Crystal; Space group; Theory; Result; lab value
barium iridium oxide Ba3Ir2O9; P63/mmc; r²SCAN; "mass per unit volume 7.45 g/cm^3; energy above the convex hull of competing phases 31 meV per atom; E_coh 5.16 eV atom⁻¹"; -
Ag7Se2S2; Cm; r²SCAN; "mass per unit volume 6.97 g/cm^3; energy above the convex hull of competing phases 31 meV per atom; E_coh 2.92 eV atom⁻¹; density of states at the Fermi level 0.39 per eV per atom"; -
Co13Zn2GeN3; C2/m; r²SCAN; "mass per unit volume 8.53 g/cm^3; energy above the convex hull of competing phases 123 meV per atom; E_coh 4.31 eV atom⁻¹; density of states at the Fermi level 0.40 per eV per atom"; -
Ge4SiS6; Cc; r2SCAN+rVV10; "mass per unit volume 3.26 g/cm^3; energy above the convex hull of competing phases 123 meV per atom; E_coh 3.89 eV atom⁻¹"; -
Sr3Ag9S8; R3m; r²SCAN; "mass per unit volume 5.60 g/cm^3; energy above the convex hull of competing phases 31 meV per atom; E_coh 3.54 eV atom⁻¹; density of states at the Fermi level 0.22 per eV per atom"; -
La4Pd2ThTe8; C2; r2SCAN+rVV10; "mass per unit volume 7.23 g/cm^3; energy above the convex hull of competing phases 26 meV per atom; E_coh 5.04 eV atom⁻¹"; -
potassium fluoride (KF); F-43m; r²SCAN; "mass per unit volume 1.91 g/cm^3; E_coh 3.65 eV atom⁻¹"; "KF (Fm-3m): cohesive energy = 3.81 eV per atom; KF (carobbiite, Fm-3m): density = 2.48 g/cm³"
ZrAu; P4/nmm; LDA; "mass per unit volume 12.68 g/cm^3; energy above the convex hull of competing phases 10 meV per atom; density of states at the Fermi level 0.52 per eV per atom"; -
actinium iridium nitride Ac2IrN3; Immm; r2SCAN+rVV10; "mass per unit volume 11.36 g/cm^3; E_coh 6.02 eV atom⁻¹; density of states at the Fermi level 0.279 per eV per atom"; -
HgZn4Ga16Ge3As24; P2; r²SCAN; "mass per unit volume 5.44 g/cm^3; energy above the convex hull of competing phases 35 meV per atom; E_coh 3.09 eV atom⁻¹; density of states at the Fermi level 0.18 per eV per atom"; -
B2 RuGa; Pm-3m; r²SCAN; "mass per unit volume 10.52 g/cm^3; energy above the convex hull of competing phases 5 meV per atom; E_coh 4.89 eV atom⁻¹; density of states at the Fermi level 0.88 per eV per atom"; -
ZrSiSb; I4/mmm; r²SCAN; "mass per unit volume 6.54 g/cm^3; energy above the convex hull of competing phases 70 meV per atom; E_coh 4.89 eV atom⁻¹; density of states at the Fermi level 0.38 per eV per atom"; -
V12ReOs3; Pm-3m; GGA-PBEsol; "mass per unit volume 10.87 g/cm^3; energy above the convex hull of competing phases -1 meV per atom; density of states at the Fermi level 0.56 per eV per atom"; -
Cu2SiO4; I41/amd; r2SCAN+U; "mass per unit volume 5.07 g/cm^3; energy above the convex hull of competing phases 52 meV per atom"; -
cobalt gallium oxide CoGa3O6; P21/m; r²SCAN; "mass per unit volume 5.99 g/cm^3; energy above the convex hull of competing phases 31 meV per atom; E_coh 4.89 eV atom⁻¹"; -
Cs3Bi2(PO4)3; C2/c; r²SCAN; "mass per unit volume 5.52 g/cm^3; energy above the convex hull of competing phases 32 meV per atom; E_coh 4.73 eV atom⁻¹"; -
La3SnO6; R-3; r²SCAN; "mass per unit volume 5.99 g/cm^3; energy above the convex hull of competing phases 104 meV per atom; E_coh 6.34 eV atom⁻¹"; -
Ga5Al3SiO14; Cm; r²SCAN; "mass per unit volume 4.93 g/cm^3; energy above the convex hull of competing phases 39 meV per atom; E_coh 5.59 eV atom⁻¹"; -
indium telluride In2Te; Immm; GGA-PBEsol; "mass per unit volume 5.97 g/cm^3; density of states at the Fermi level 0.31 per eV per atom"; In2Te (phase not stated): density = 6.47 g/cm³
magnesium zinc oxide Mg2ZnO3; P-3m1; r²SCAN; "mass per unit volume 4.75 g/cm^3; energy above the convex hull of competing phases 34 meV per atom; E_coh 4.73 eV atom⁻¹"; -
Nb4MoS4; I4/m; r²SCAN; "mass per unit volume 6.49 g/cm^3; E_coh 5.74 eV atom⁻¹; density of states at the Fermi level 0.394 per eV per atom"; -
rubidium yttrium telluride RbY7Te20; Cmcm; r2SCAN+rVV10; "mass per unit volume 6.04 g/cm^3; E_coh 4.05 eV atom⁻¹; density of states at the Fermi level 0.043 per eV per atom"; -
Hf5ZrZn6; Cmmm; r²SCAN; "mass per unit volume 10.73 g/cm^3; energy above the convex hull of competing phases 17 meV per atom; E_coh 4.11 eV atom⁻¹; density of states at the Fermi level 0.21 per eV per atom"; -
Nb2ZnAl7; Amm2; r²SCAN; "mass per unit volume 4.67 g/cm^3; energy above the convex hull of competing phases 100 meV per atom; E_coh 4.23 eV atom⁻¹; density of states at the Fermi level 0.48 per eV per atom"; -
lanthanum molybdenum oxide La8Mo7O24; P-1; r2SCAN+U; "mass per unit volume 6.76 g/cm^3; energy above the convex hull of competing phases 33 meV per atom"; -
lanthanum titanium oxide La2Ti3O9; C2/m; r2SCAN+rVV10; "mass per unit volume 5.40 g/cm^3; energy above the convex hull of competing phases 28 meV per atom; E_coh 7.09 eV atom⁻¹"; -
intermetallic HoCo2Ga; Pmma; r²SCAN; "mass per unit volume 9.07 g/cm^3; energy above the convex hull of competing phases 15 meV per atom; density of states at the Fermi level 0.64 per eV per atom"; -
MgInBO4; Pnma; r²SCAN; "mass per unit volume 5.07 g/cm^3; energy above the convex hull of competing phases 6 meV per atom; E_coh 5.58 eV atom⁻¹"; -
strontium magnesium chloride Sr2MgCl6; P-3; r2SCAN+rVV10; "mass per unit volume 3.25 g/cm^3; E_coh 4.17 eV atom⁻¹"; -
K3Ir2H9; R-3c; r²SCAN; "mass per unit volume 4.13 g/cm^3; energy above the convex hull of competing phases 33 meV per atom; E_coh 3.07 eV atom⁻¹"; -
MnCoSb; P4/nmm; r²SCAN; "mass per unit volume 7.79 g/cm^3; E_coh 3.67 eV atom⁻¹; density of states at the Fermi level 0.352 per eV per atom"; -
MnIr3; Pm-3m; r²SCAN; "mass per unit volume 18.83 g/cm^3; E_coh 6.37 eV atom⁻¹; density of states at the Fermi level 0.95 per eV per atom"; -